LDA gives LaAsSb in P4/nmm (remark: doubtful: it includes the strain energy of another functional's geometry) an enthalpy of formation of -0.9 eV per atom.